Relaxed structures from a DFT study of these cases:
- Fe on In's site with added H near the interface of amorphous HfO2 on amorphous In2O3
- Fe on In's site near the interface of amorphous HfO2 on amorphous In2O3

They can include metastable forms and reference structures, such as a clean host or a free molecule. Learned potentials proposed many of the starting structures, and made any amorphous part.

A periodic cell (FeHHf40In51O158, charge +4, net moment 4 μB), relaxed in r2SCAN:
251
Lattice="11 0 0 0 11 0 0 0 26.2338" pbc="T T T"
O 10.894 9.524 0.03
Hf 5.408 5.464 0.121
O 9.525 7.215 0.298
Hf 7.751 8.234 0.268
O 5.832 9.501 0.3
O 10.954 4.583 0.468
In 9.812 0.248 0.628
O 1.111 0.868 0.562
O 3.813 6.489 0.617
In 1.731 5.74 0.685
O 7.72 0.93 0.777
O 2.747 3.709 0.96
O 2.789 9.72 1.134
In 5.76 0.373 1.437
In 0.795 2.891 1.356
In 4.319 8.346 1.396
O 3.832 1.318 1.622
O 8.707 9.459 1.747
O 9.94 1.984 1.902
O 5.665 4.702 1.941
O 6.684 7.527 1.945
In 10.694 8.427 1.941
In 7.97 2.853 1.989
O 1.438 7.329 2.142
In 2.177 0.187 2.472
In 4.274 3.164 2.585
O 6.139 2.093 2.726
O 8.409 4.697 2.918
O 1.132 4.821 2.919
O 0.245 10.263 3.149
O 1.421 1.997 3.275
In 6.727 5.9 3.3
O 5.684 10.234 3.345
O 4.226 7.584 3.385
In 7.448 9.047 3.394
In 10.238 5.352 3.586
O 9.947 7.469 3.733
In 2.4 6.516 3.783
In 10.375 1.428 3.9
O 3.634 4.475 4.128
O 8.334 1.955 4.174
O 2.749 10.603 4.544
In 6.429 0.935 4.608
In 1.717 3.589 4.644
O 7.153 7.435 4.741
O 4.435 1.9 4.837
O 10.562 3.462 4.825
In 4.257 9.064 4.864
In 0.88 9.67 5.093
O 7.873 10.304 5.082
O 6.577 4.825 5.196
O 2.288 8.085 5.359
In 8.425 3.526 5.569
O 1.465 5.572 5.574
O 10.789 0.555 5.733
In 4.915 3.687 5.709
O 9.276 5.526 5.695
In 9.095 7.581 5.686
In 3.291 0.793 6.26
O 6.722 2.342 6.332
O 5.114 10.559 6.358
O 2.085 2.612 6.513
O 10.43 8.969 6.513
In 6.323 6.338 6.64
O 4.731 7.736 6.602
In 9.053 10.63 6.704
In 10.896 4.941 6.938
In 2.742 6.677 6.983
O 4.434 4.982 7.279
O 7.595 7.999 7.359
In 0.425 1.666 7.522
O 9.703 3.186 7.461
O 1.903 10.869 7.645
In 5.852 9.196 7.819
In 6.133 1.374 8.048
O 1.71 5 8.15
O 10.389 6.597 8.133
O 4.09 1.673 8.204
O 7.42 10.75 8.346
O 10.18 0.213 8.367
O 7.464 5.417 8.375
In 3.084 3.534 8.508
O 1.955 7.699 8.624
In 0.585 9.302 8.552
In 8.652 7.199 9.01
H 4.39 7.465 9.155
In 8.646 3.645 9.322
O 5.357 7.471 9.302
O 1.469 2.249 9.357
O 6.626 2.827 9.413
O 4.677 10.139 9.442
In 2.782 0.472 9.649
In 0.851 6.082 9.702
O 9.742 8.974 9.688
In 6.017 5.222 9.815
In 8.881 10.992 9.999
O 10.333 4.573 10.083
O 4.253 4.214 10.2
O 1.436 10.084 10.391
O 9.336 1.978 10.607
O 5.149 9.773 10.73
O 7.911 7.323 10.94
In 0.315 2.936 11.054
In 5.336 2.513 11.186
O 3.399 7.41 11.238
O 3.571 1.464 11.316
O 7.46 4.371 11.314
Fe 5.192 8.004 11.266
O 0.419 7.186 11.402
O 1.653 4.757 11.465
O 5.579 6.249 11.673
In 9.62 8.313 11.772
O 6.765 1.24 11.946
In 1.869 8.71 11.854
In 3.58 5.386 12.01
O 8.694 10.258 11.988
In 8.273 2.724 12.406
In 7.553 6.053 12.641
O 0.832 1.641 12.73
O 10.144 3.75 12.859
In 0.126 5.566 12.856
O 5.771 8.656 12.87
O 4.508 3.606 12.958
In 2.834 2.277 13.144
In 6.819 10.474 13.051
O 0.145 9.108 13.195
O 9.4 6.854 13.335
O 3.09 9.092 13.493
In 10.088 10.819 13.6
O 9.167 1.6 13.971
O 7.069 3.282 14.134
O 1.572 3.899 14.144
O 3.884 6.03 14.076
O 6.636 5.883 14.473
O 3.599 0.968 14.555
Hf 0.039 2.64 14.552
O 8.827 9.342 14.623
O 0.701 6.373 14.704
Hf 4.38 8.066 14.703
Hf 5.377 4.228 14.809
In 2.137 10.427 14.766
O 6.803 0.305 14.995
O 0.41 0.547 15.132
Hf 10.369 7.951 15.173
Hf 2.364 5.453 15.488
O 6.172 8.38 15.472
Hf 7.888 2.154 15.647
O 9.573 3.578 15.642
O 1.122 8.828 15.689
O 3.543 3.796 15.832
O 3.782 9.713 16.054
Hf 4.849 0.61 16.191
O 9.105 6.455 16.177
O 3.299 7.166 16.246
O 5.849 2.552 16.262
Hf 7.067 6.791 16.366
Hf 8.009 9.966 16.435
O 9.091 0.719 16.542
O 0.851 2.479 16.547
O 5.657 5.298 16.647
O 9.86 9.047 16.924
Hf 9.311 4.71 17.291
O 1.761 5.044 17.35
Hf 0.052 0.825 17.398
Hf 2.261 8.548 17.358
O 6.242 10.753 17.404
O 7.983 3.18 17.502
O 3.554 1.123 17.582
Hf 2.527 3.096 17.638
O 7.423 8.347 17.616
O 1.349 10.355 17.916
Hf 6.207 3.976 18.023
O 0.716 7.442 18.095
O 7.588 5.611 18.217
O 4.36 3.408 18.515
O 10.585 4.465 18.745
O 8.493 10.237 18.802
O 1.438 1.668 18.916
Hf 10.083 8.61 18.94
O 10.007 1.572 18.999
Hf 6.531 9.662 19.083
O 3.138 9.018 19.187
Hf 2.871 0.128 19.392
Hf 1.211 5.811 19.351
O 5.78 7.862 19.494
O 2.09 3.871 19.607
O 3.151 6.231 19.605
O 8.984 7.257 19.847
O 4.928 10.75 19.841
Hf 0.182 2.935 20.121
O 6.073 4.49 20.066
Hf 7.09 6.417 20.241
O 10.513 9.972 20.332
Hf 8.902 0.56 20.405
Hf 4.046 3.662 20.49
O 7.174 1.789 20.557
O 0.425 7.487 20.587
Hf 3.998 7.64 20.574
O 3.616 1.689 20.766
O 7.147 10.229 21.03
O 0.268 4.937 21.149
O 1.937 10.713 21.216
O 9.547 2.477 21.317
O 8.408 5.136 21.264
Hf 5.59 0.765 21.491
O 5.445 6.629 21.621
Hf 7.442 3.469 21.808
Hf 9.85 6.549 21.843
Hf 0.84 9.099 21.796
O 3.164 4.711 21.948
O 1.05 2.464 21.972
O 7.789 7.577 21.991
O 5.346 2.858 22.102
O 2.734 8.003 22.1
O 9.262 0.133 22.366
O 9.986 8.533 22.663
O 4.25 10.9 22.709
Hf 2.461 1.062 22.803
Hf 8.008 9.564 22.887
Hf 1.28 4.45 23.001
O 6.486 4.747 23.226
O 0.534 6.439 23.226
Hf 10.209 1.766 23.267
O 6.757 0.292 23.506
O 8.188 2.725 23.474
Hf 4.429 4.37 23.54
Hf 6.586 6.753 23.463
O 6.167 8.784 23.681
O 0.797 0.56 23.784
O 2.976 2.809 23.788
O 9.061 6.301 23.918
O 1.155 9.001 23.87
O 10.728 3.646 24.004
Hf 2.635 7.29 24.079
O 4.655 6.342 24.189
O 2.497 5.225 24.442
Hf 5.038 10.297 24.523
Hf 10.449 7.879 24.71
O 3.14 0.416 24.835
O 8.586 9.064 24.824
O 9.347 1.109 25.02
O 3.537 8.89 24.968
Hf 7.42 1.765 25.083
In 9.401 4.738 25.322
O 4.967 3.783 25.427
O 5.49 1.092 25.599
O 6.866 6.617 25.595
O 1.253 7.321 25.622
Hf 1.789 10.104 25.569
In 3.528 2.208 25.849
O 7.86 3.566 26.14

A periodic cell (FeHHf40In51O158, charge +4, net moment 4 μB), relaxed in r2SCAN:
251
Lattice="11 0 0 0 11 0 0 0 26.2338" pbc="T T T"
O 10.889 9.515 0.042
Hf 5.377 5.487 0.12
O 9.511 7.203 0.302
Hf 7.737 8.234 0.28
O 5.83 9.508 0.287
O 10.951 4.589 0.503
In 9.8 0.238 0.629
O 1.112 0.855 0.554
O 3.79 6.523 0.615
O 7.715 0.92 0.777
In 1.72 5.761 0.77
O 2.743 3.72 0.954
O 2.815 9.736 1.139
In 0.802 2.873 1.327
In 5.75 0.376 1.43
In 4.336 8.352 1.451
O 3.828 1.33 1.615
O 8.695 9.44 1.76
O 9.946 1.977 1.883
O 5.642 4.712 1.929
O 6.616 7.54 1.93
In 7.976 2.854 1.988
In 10.692 8.445 1.97
O 1.462 7.396 2.171
In 2.185 0.193 2.485
In 4.268 3.172 2.588
O 6.133 2.101 2.707
O 8.414 4.742 2.81
O 1.16 4.883 2.93
O 0.246 10.285 3.157
O 1.43 2.019 3.252
In 6.725 5.892 3.279
O 5.659 10.241 3.334
O 4.209 7.601 3.435
In 7.418 9.055 3.402
In 10.226 5.335 3.556
O 9.976 7.457 3.734
In 2.372 6.572 3.844
In 10.379 1.441 3.889
O 8.34 2.009 4.137
O 3.653 4.466 4.14
O 2.746 10.625 4.55
In 6.439 0.962 4.58
In 1.733 3.61 4.636
O 7.17 7.417 4.701
O 4.448 1.893 4.848
O 10.582 3.469 4.797
In 4.247 9.083 4.911
O 7.866 10.354 5.039
In 0.876 9.71 5.121
O 6.59 4.805 5.172
O 2.28 8.129 5.424
In 8.434 3.514 5.601
O 9.289 5.503 5.65
O 1.515 5.588 5.607
O 10.755 0.572 5.728
In 4.924 3.683 5.725
In 9.127 7.558 5.677
In 3.285 0.811 6.271
O 6.74 2.314 6.321
O 5.096 10.538 6.417
O 2.071 2.632 6.505
O 10.418 8.986 6.505
In 6.345 6.337 6.596
O 4.731 7.705 6.613
In 9.016 10.61 6.7
In 10.919 4.946 6.912
In 2.761 6.726 7.067
O 4.461 4.974 7.303
O 7.63 8.006 7.258
In 0.413 1.681 7.51
O 9.72 3.2 7.453
O 1.873 10.899 7.636
In 5.823 9.126 7.878
In 6.104 1.306 8.01
O 10.335 6.571 8.09
O 4.073 1.701 8.187
O 1.715 5.03 8.179
O 7.474 5.378 8.317
O 7.412 10.704 8.344
O 10.162 0.229 8.35
In 3.095 3.565 8.514
In 0.546 9.354 8.556
O 1.85 7.732 8.65
In 8.595 7.223 8.955
O 6.65 2.752 9.348
In 8.614 3.649 9.301
O 1.464 2.276 9.353
O 5.783 7.567 9.371
O 4.583 10.167 9.387
In 2.769 0.514 9.645
In 5.988 5.356 9.741
In 0.768 6.104 9.683
O 9.702 8.979 9.669
In 8.862 0.017 9.976
O 10.297 4.575 10.107
O 4.286 4.267 10.19
O 1.408 10.142 10.412
O 9.362 1.991 10.598
O 4.95 9.754 10.683
O 8.181 7.069 10.943
In 0.314 2.953 11.045
In 5.409 2.591 11.148
Fe 5.192 7.989 11.075
O 3.612 1.533 11.285
O 7.33 4.268 11.306
O 3.421 7.409 11.259
O 0.457 7.19 11.419
O 1.651 4.736 11.501
O 5.607 6.302 11.679
In 9.654 8.308 11.763
In 1.906 8.727 11.809
O 6.814 1.234 11.861
In 3.591 5.399 11.999
O 8.834 10.3 11.967
In 8.302 2.703 12.394
In 7.615 5.955 12.599
O 6.211 8.763 12.604
O 0.801 1.604 12.742
O 10.133 3.761 12.884
In 0.131 5.58 12.86
O 4.489 3.626 12.962
In 2.84 2.256 13.113
In 7.031 10.612 13.099
O 0.203 9.092 13.213
O 9.417 6.889 13.387
H 6.219 8.304 13.493
O 3.132 9.128 13.47
In 10.251 10.88 13.493
O 9.168 1.565 13.987
O 7.017 3.126 14.105
O 3.793 6.02 14.117
O 1.564 3.846 14.159
O 6.752 5.675 14.437
O 3.617 0.963 14.563
Hf 0.019 2.64 14.585
O 8.857 9.419 14.636
O 0.696 6.353 14.731
Hf 5.373 4.15 14.797
Hf 4.075 7.993 14.844
In 2.153 10.44 14.785
O 6.829 0.289 15.058
O 5.987 8.095 15.054
O 0.436 0.552 15.165
Hf 10.368 7.96 15.153
Hf 2.314 5.362 15.52
Hf 7.892 2.168 15.668
O 9.547 3.596 15.65
O 1.156 8.82 15.698
O 3.524 3.744 15.865
Hf 4.847 0.621 16.226
O 9.084 6.47 16.168
Hf 7.034 6.761 16.248
O 3.748 9.688 16.152
O 5.838 2.556 16.276
O 3.19 7.078 16.395
Hf 8.102 10.039 16.473
O 9.138 0.786 16.594
O 0.83 2.5 16.576
O 5.617 5.304 16.599
O 9.846 8.993 16.945
Hf 9.288 4.745 17.305
Hf 0.064 0.846 17.437
O 1.714 4.997 17.385
O 7.165 8.428 17.359
Hf 2.207 8.546 17.442
O 6.277 10.872 17.441
O 7.959 3.214 17.515
O 3.518 1.097 17.598
Hf 2.519 3.077 17.674
Hf 6.181 4.012 18.011
O 1.263 10.312 18.013
O 0.69 7.407 18.124
O 7.544 5.654 18.175
O 4.357 3.393 18.53
O 10.545 4.464 18.774
O 8.487 10.17 18.782
O 1.431 1.663 18.943
O 9.998 1.557 19.029
Hf 10.119 8.617 18.98
Hf 6.497 9.669 19.053
O 3.131 9.026 19.23
Hf 2.863 0.125 19.438
Hf 1.2 5.787 19.377
O 5.78 7.864 19.486
O 2.086 3.86 19.635
O 3.131 6.249 19.611
O 8.932 7.297 19.792
O 4.926 10.746 19.852
Hf 0.163 2.934 20.144
O 6.071 4.495 20.061
Hf 7.079 6.422 20.243
Hf 8.889 0.538 20.42
O 10.483 9.98 20.39
Hf 4.053 3.642 20.509
O 7.169 1.778 20.565
O 0.389 7.493 20.607
Hf 3.996 7.635 20.599
O 3.602 1.675 20.787
O 7.152 10.212 21.01
O 0.263 4.933 21.167
O 8.416 5.136 21.242
O 1.921 10.704 21.239
O 9.532 2.471 21.329
Hf 5.601 0.75 21.518
O 5.447 6.637 21.626
Hf 7.447 3.465 21.8
Hf 0.83 9.096 21.838
O 3.166 4.705 21.944
Hf 9.837 6.546 21.87
O 1.037 2.461 21.987
O 7.797 7.565 21.993
O 5.348 2.847 22.102
O 2.716 7.985 22.117
O 9.235 0.14 22.383
O 9.976 8.531 22.692
O 4.234 10.886 22.71
Hf 2.457 1.058 22.82
Hf 7.998 9.557 22.892
Hf 1.276 4.443 23.016
O 6.484 4.75 23.202
O 0.508 6.428 23.244
Hf 10.2 1.766 23.279
O 6.736 0.286 23.481
O 8.177 2.72 23.472
Hf 4.428 4.375 23.542
Hf 6.601 6.745 23.479
O 6.161 8.777 23.671
O 0.785 0.546 23.783
O 2.972 2.809 23.791
O 9.037 6.291 23.923
O 1.149 8.988 23.9
O 10.724 3.643 24.027
Hf 2.629 7.285 24.111
O 4.665 6.341 24.203
O 2.511 5.222 24.425
Hf 5.031 10.287 24.529
Hf 10.441 7.875 24.737
O 3.135 0.42 24.839
O 8.568 9.061 24.834
O 9.338 1.101 25.022
O 3.531 8.893 24.968
Hf 7.417 1.772 25.089
O 4.972 3.791 25.424
In 9.404 4.753 25.356
O 5.489 1.094 25.587
O 6.866 6.608 25.602
O 1.239 7.289 25.641
Hf 1.793 10.108 25.593
In 3.539 2.217 25.849
O 7.87 3.551 26.133

A periodic cell (FeHHf40In51O158, charge +4, net moment 4 μB), relaxed in r2SCAN:
251
Lattice="11 0 0 0 11 0 0 0 26.2338" pbc="T T T"
O 10.899 9.515 0.043
Hf 5.387 5.474 0.115
O 9.521 7.207 0.308
Hf 7.748 8.227 0.276
O 5.83 9.502 0.303
O 10.953 4.579 0.498
In 9.81 0.237 0.628
O 1.115 0.858 0.563
O 3.798 6.503 0.623
In 1.725 5.747 0.747
O 7.722 0.915 0.779
O 2.745 3.71 0.967
O 2.805 9.726 1.14
In 0.8 2.872 1.346
In 5.756 0.372 1.44
In 4.327 8.344 1.432
O 3.832 1.322 1.628
O 8.707 9.441 1.761
O 9.947 1.969 1.902
O 5.652 4.702 1.932
O 6.648 7.533 1.945
In 7.978 2.845 1.988
In 10.698 8.434 1.961
O 1.458 7.367 2.17
In 2.183 0.186 2.484
In 4.276 3.165 2.598
O 6.143 2.092 2.724
O 8.417 4.716 2.856
O 1.153 4.858 2.941
O 0.251 10.269 3.172
O 1.424 2.004 3.274
In 6.73 5.885 3.282
O 4.211 7.594 3.422
In 7.434 9.049 3.402
O 5.676 10.237 3.356
In 10.231 5.333 3.577
O 9.986 7.455 3.748
In 2.381 6.55 3.838
In 10.379 1.424 3.906
O 8.342 1.979 4.165
O 3.652 4.46 4.155
In 6.445 0.943 4.606
In 1.728 3.598 4.649
O 2.753 10.607 4.555
O 7.178 7.411 4.716
O 10.572 3.468 4.822
O 4.448 1.888 4.854
In 4.26 9.072 4.901
In 0.889 9.688 5.126
O 7.892 10.317 5.064
O 6.591 4.797 5.184
O 2.296 8.105 5.439
In 8.433 3.504 5.605
O 1.504 5.578 5.615
O 10.767 0.556 5.75
In 4.93 3.673 5.74
O 9.277 5.516 5.691
In 9.13 7.576 5.683
In 3.288 0.798 6.271
O 6.732 2.309 6.348
O 5.112 10.538 6.409
O 2.062 2.614 6.518
O 10.452 8.965 6.541
In 6.375 6.346 6.587
O 4.753 7.7 6.603
In 9.039 10.6 6.728
In 10.903 4.948 6.933
In 2.787 6.681 7.055
O 4.444 4.976 7.312
O 7.644 8.006 7.301
In 0.412 1.66 7.532
O 9.708 3.192 7.473
O 1.905 10.863 7.656
In 5.837 9.135 7.863
In 6.104 1.288 8.043
O 10.355 6.589 8.149
O 4.071 1.699 8.176
O 1.69 5.017 8.183
O 7.453 10.709 8.342
O 10.192 0.193 8.39
O 7.466 5.411 8.352
In 3.066 3.542 8.504
In 0.579 9.316 8.579
O 1.961 7.687 8.724
In 8.602 7.224 9.01
In 8.586 3.632 9.313
O 1.456 2.257 9.363
O 6.625 2.771 9.361
O 5.615 7.59 9.361
O 4.775 10.295 9.421
In 2.802 0.505 9.655
In 5.936 5.363 9.718
In 0.749 6.049 9.727
O 9.736 8.958 9.725
In 8.873 10.982 10.014
O 10.257 4.558 10.127
H 3.006 7.588 10.054
O 4.244 4.267 10.173
O 1.456 10.11 10.398
O 9.323 1.969 10.614
O 5.225 9.862 10.698
O 7.899 7.297 10.971
O 3.316 7.511 11.009
In 0.295 2.925 11.056
Fe 5.388 8.074 11.098
In 5.39 2.615 11.153
O 3.618 1.537 11.283
O 7.324 4.325 11.314
O 0.4 7.192 11.433
O 1.633 4.779 11.456
O 5.511 6.308 11.627
In 9.572 8.293 11.812
In 1.789 8.759 11.9
O 6.744 1.29 11.972
In 3.567 5.411 11.965
O 8.644 10.247 12.008
In 8.274 2.729 12.41
In 7.49 6.011 12.632
O 0.864 1.657 12.725
O 5.719 8.681 12.801
O 10.137 3.738 12.865
In 0.106 5.559 12.879
O 4.51 3.655 12.962
In 6.732 10.51 13.016
In 2.861 2.291 13.117
O 0.094 9.101 13.222
O 9.354 6.808 13.348
O 3.07 9.107 13.467
In 10.011 10.789 13.655
O 9.17 1.605 13.977
O 3.745 6.127 13.976
O 1.565 3.913 14.138
O 7.103 3.305 14.161
O 6.516 5.906 14.441
O 3.605 0.974 14.541
Hf 0.053 2.628 14.545
O 8.811 9.296 14.649
O 0.657 6.354 14.74
Hf 4.378 8.064 14.655
Hf 5.383 4.185 14.82
In 2.132 10.438 14.771
O 6.803 0.297 14.987
O 0.395 0.533 15.124
Hf 10.352 7.932 15.202
O 6.17 8.385 15.439
Hf 2.353 5.461 15.471
Hf 7.897 2.137 15.657
O 9.59 3.554 15.663
O 1.117 8.823 15.688
O 3.543 3.81 15.816
O 3.777 9.711 16.03
Hf 4.847 0.597 16.186
O 9.061 6.433 16.168
O 3.325 7.16 16.23
O 5.85 2.537 16.257
Hf 7.036 6.788 16.355
Hf 7.988 9.942 16.441
O 9.092 0.688 16.539
O 0.876 2.459 16.533
O 5.665 5.271 16.647
O 9.838 9.004 16.946
Hf 9.3 4.702 17.295
O 1.768 5.043 17.345
Hf 2.273 8.536 17.346
Hf 0.058 0.821 17.399
O 6.237 10.751 17.407
O 7.983 3.163 17.511
O 3.552 1.113 17.575
Hf 2.529 3.097 17.633
O 7.371 8.333 17.611
O 1.343 10.341 17.917
Hf 6.213 3.964 18.037
O 0.727 7.435 18.093
O 7.579 5.602 18.227
O 4.363 3.395 18.512
O 10.586 4.457 18.738
O 8.488 10.215 18.808
O 1.44 1.663 18.912
O 10.007 1.561 18.996
Hf 10.102 8.603 18.96
Hf 6.522 9.657 19.092
O 3.147 9.012 19.177
Hf 1.215 5.805 19.347
Hf 2.871 0.119 19.392
O 5.778 7.86 19.518
O 2.091 3.865 19.601
O 3.151 6.228 19.609
O 8.983 7.256 19.847
O 4.926 10.748 19.847
Hf 0.182 2.929 20.119
O 6.07 4.481 20.074
Hf 7.089 6.411 20.248
O 10.514 9.975 20.348
Hf 8.902 0.549 20.406
Hf 4.046 3.648 20.491
O 7.174 1.782 20.556
O 0.424 7.492 20.588
Hf 3.994 7.634 20.586
O 3.611 1.68 20.77
O 7.145 10.222 21.037
O 0.269 4.933 21.144
O 1.944 10.699 21.215
O 9.549 2.468 21.314
O 8.41 5.13 21.267
Hf 5.593 0.757 21.501
O 5.44 6.619 21.633
Hf 7.442 3.461 21.81
Hf 9.85 6.545 21.849
Hf 0.841 9.096 21.814
O 3.163 4.698 21.941
O 1.05 2.459 21.97
O 7.79 7.568 21.997
O 5.347 2.847 22.104
O 2.73 7.995 22.113
O 9.255 0.13 22.37
O 9.985 8.527 22.673
O 4.249 10.892 22.713
Hf 2.465 1.057 22.803
Hf 8.007 9.558 22.895
Hf 1.28 4.444 22.999
O 6.488 4.74 23.225
O 0.531 6.431 23.226
Hf 10.21 1.76 23.266
O 6.754 0.283 23.509
O 8.19 2.712 23.472
Hf 4.427 4.366 23.537
Hf 6.59 6.744 23.472
O 6.168 8.775 23.689
O 0.797 0.544 23.771
O 2.978 2.8 23.788
O 9.06 6.293 23.925
O 1.152 8.986 23.89
O 10.732 3.638 24.013
Hf 2.63 7.28 24.097
O 4.661 6.335 24.207
O 2.508 5.216 24.424
Hf 5.037 10.289 24.532
Hf 10.447 7.869 24.723
O 3.14 0.415 24.839
O 8.585 9.059 24.835
O 9.352 1.099 25.02
O 3.533 8.887 24.972
Hf 7.425 1.757 25.086
In 9.41 4.736 25.338
O 4.966 3.783 25.425
O 5.491 1.09 25.602
O 6.868 6.608 25.604
O 1.244 7.287 25.635
Hf 1.796 10.101 25.581
In 3.535 2.21 25.853
O 7.874 3.547 26.137

A periodic cell (FeHHf40In51O158, charge +4, net moment 4 μB), relaxed in r2SCAN:
251
Lattice="11 0 0 0 11 0 0 0 26.2338" pbc="T T T"
O 10.9 9.52 0.04
Hf 5.382 5.494 0.1
O 9.518 7.21 0.296
Hf 7.748 8.238 0.264
O 5.833 9.514 0.295
O 10.951 4.592 0.514
In 9.81 0.242 0.619
O 1.12 0.856 0.557
O 3.8 6.52 0.632
In 1.73 5.76 0.749
O 7.722 0.922 0.775
O 2.747 3.719 0.949
O 2.819 9.733 1.139
In 0.809 2.869 1.326
In 5.753 0.383 1.428
In 4.343 8.354 1.455
O 3.833 1.334 1.619
O 8.702 9.443 1.754
O 9.955 1.974 1.889
O 5.662 4.713 1.912
O 6.625 7.543 1.925
In 7.986 2.852 1.975
In 10.702 8.443 1.951
O 1.467 7.383 2.167
In 2.193 0.186 2.486
In 4.285 3.184 2.565
O 6.144 2.106 2.712
O 8.425 4.725 2.832
O 1.184 4.869 2.934
O 0.256 10.275 3.172
O 1.431 2.008 3.259
In 6.737 5.888 3.264
O 5.66 10.253 3.344
In 7.408 9.063 3.381
In 10.248 5.319 3.541
O 4.221 7.609 3.451
O 9.98 7.434 3.699
In 2.384 6.572 3.839
In 10.389 1.428 3.894
O 8.356 2.004 4.14
O 3.683 4.448 4.141
In 6.46 0.965 4.579
In 1.762 3.595 4.633
O 2.757 10.621 4.563
O 7.159 7.422 4.689
O 10.601 3.475 4.815
O 4.473 1.873 4.881
In 4.261 9.082 4.94
O 7.875 10.34 5.04
In 0.888 9.709 5.136
O 6.61 4.804 5.169
O 2.293 8.125 5.435
In 8.451 3.518 5.593
O 1.552 5.576 5.602
In 9.12 7.57 5.613
O 10.745 0.56 5.744
In 4.95 3.674 5.729
O 9.302 5.515 5.673
In 3.294 0.8 6.289
O 6.769 2.309 6.334
O 2.069 2.615 6.509
O 10.412 8.962 6.506
O 5.097 10.514 6.467
In 6.356 6.342 6.58
O 4.743 7.702 6.672
In 9.009 10.59 6.713
In 10.955 4.911 6.892
In 2.767 6.72 7.069
O 4.509 4.966 7.317
O 7.641 8.003 7.253
In 0.407 1.653 7.522
O 9.725 3.188 7.458
O 1.871 10.882 7.642
In 6.111 1.302 8.014
In 5.817 9.12 7.954
O 10.459 6.549 8.086
O 4.08 1.687 8.198
O 1.75 5.014 8.169
O 10.16 0.181 8.377
O 7.486 5.41 8.353
O 7.41 10.694 8.37
In 3.104 3.538 8.514
In 0.559 9.329 8.565
O 1.885 7.727 8.664
In 8.715 7.177 8.845
O 1.449 2.263 9.348
In 8.611 3.634 9.303
O 6.654 2.751 9.362
O 5.875 7.663 9.535
O 4.576 10.18 9.463
In 2.753 0.5 9.665
In 5.96 5.384 9.742
In 0.849 6.068 9.713
O 9.691 8.921 9.697
In 8.851 10.984 10.007
O 10.281 4.582 10.1
O 4.281 4.269 10.186
O 1.385 10.12 10.416
O 9.333 1.963 10.608
H 7.23 7.595 10.625
O 4.89 9.809 10.797
O 8.049 7.118 10.895
In 0.299 2.941 11.044
In 5.389 2.592 11.142
O 3.326 7.354 11.208
Fe 5.063 8.034 11.227
O 3.596 1.551 11.269
O 7.337 4.308 11.316
O 0.407 7.17 11.418
O 1.642 4.741 11.461
O 5.587 6.307 11.687
In 9.652 8.308 11.796
In 1.857 8.709 11.832
O 6.745 1.242 11.94
In 3.581 5.377 12.012
O 8.631 10.199 11.986
In 8.269 2.694 12.395
O 0.847 1.665 12.721
In 7.524 5.899 12.716
O 10.114 3.746 12.861
In 0.122 5.548 12.864
O 5.704 8.678 12.867
O 4.515 3.62 12.969
In 6.73 10.486 13.035
In 2.85 2.28 13.112
O 0.127 9.107 13.204
O 9.346 6.815 13.299
O 3.056 9.066 13.488
In 10.027 10.786 13.635
O 9.159 1.59 13.964
O 7.088 3.324 14.137
O 1.555 3.916 14.142
O 3.853 6.032 14.073
O 3.593 0.961 14.534
Hf 0.044 2.629 14.54
O 6.566 5.899 14.51
O 8.814 9.304 14.642
O 0.666 6.369 14.715
Hf 4.385 8.058 14.682
In 2.121 10.42 14.747
Hf 5.35 4.211 14.835
O 6.793 0.304 14.988
O 0.393 0.535 15.117
Hf 10.353 7.942 15.204
Hf 2.344 5.458 15.487
O 6.162 8.387 15.494
Hf 7.879 2.151 15.639
O 9.578 3.561 15.645
O 1.102 8.831 15.696
O 3.523 3.795 15.835
O 3.768 9.712 16.037
Hf 4.831 0.596 16.183
O 5.837 2.547 16.246
O 9.074 6.444 16.176
O 3.288 7.167 16.241
Hf 7.039 6.79 16.397
Hf 7.986 9.955 16.441
O 9.079 0.706 16.53
O 0.857 2.462 16.535
O 5.634 5.288 16.678
O 9.843 9.035 16.94
Hf 9.301 4.699 17.288
Hf 0.043 0.82 17.395
O 1.749 5.04 17.351
Hf 2.258 8.547 17.353
O 6.227 10.749 17.403
O 7.971 3.171 17.494
O 3.541 1.113 17.575
Hf 2.517 3.092 17.637
O 7.41 8.343 17.636
O 1.332 10.349 17.924
Hf 6.202 3.965 18.039
O 0.71 7.44 18.093
O 7.583 5.601 18.23
O 4.355 3.386 18.516
O 10.576 4.46 18.741
O 8.482 10.24 18.804
O 1.431 1.667 18.915
O 9.999 1.571 18.992
Hf 10.084 8.61 18.953
Hf 6.52 9.665 19.092
O 3.136 9.018 19.183
Hf 1.204 5.811 19.349
Hf 2.862 0.125 19.393
O 5.771 7.864 19.505
O 2.084 3.87 19.605
O 3.141 6.235 19.604
O 4.92 10.754 19.845
O 8.979 7.257 19.851
Hf 0.176 2.935 20.118
O 6.06 4.49 20.073
Hf 7.084 6.418 20.247
O 10.504 9.976 20.342
Hf 8.897 0.561 20.404
Hf 4.037 3.652 20.491
O 7.167 1.789 20.551
O 0.42 7.494 20.588
Hf 3.988 7.638 20.58
O 3.603 1.684 20.773
O 7.141 10.229 21.034
O 0.262 4.939 21.146
O 1.933 10.707 21.216
O 9.543 2.477 21.312
O 8.403 5.136 21.264
Hf 5.587 0.763 21.499
O 5.437 6.631 21.63
Hf 7.437 3.467 21.806
Hf 9.845 6.549 21.845
Hf 0.835 9.1 21.808
O 3.159 4.709 21.939
O 1.044 2.466 21.972
O 7.787 7.578 21.992
O 5.341 2.852 22.102
O 2.725 8 22.108
O 9.255 0.137 22.367
O 9.982 8.533 22.669
O 4.246 10.894 22.709
Hf 2.46 1.06 22.801
Hf 8.006 9.567 22.89
Hf 1.277 4.451 23
O 6.483 4.747 23.219
O 0.528 6.438 23.227
Hf 10.209 1.769 23.263
O 6.752 0.289 23.503
O 8.187 2.718 23.465
Hf 4.425 4.373 23.533
Hf 6.591 6.751 23.466
O 6.171 8.781 23.689
O 0.794 0.554 23.773
O 2.977 2.807 23.783
O 9.056 6.3 23.918
O 1.15 8.994 23.885
O 10.732 3.646 24.02
Hf 2.628 7.287 24.092
O 4.661 6.342 24.208
O 2.506 5.223 24.423
Hf 5.037 10.293 24.528
Hf 10.448 7.876 24.716
O 3.14 0.419 24.835
O 8.589 9.072 24.831
O 9.349 1.104 25.014
O 3.533 8.893 24.961
Hf 7.425 1.766 25.079
In 9.413 4.754 25.344
O 4.967 3.794 25.421
O 5.491 1.101 25.593
O 6.873 6.615 25.594
O 1.244 7.298 25.633
Hf 1.801 10.104 25.58
In 3.538 2.216 25.84
O 7.881 3.553 26.127
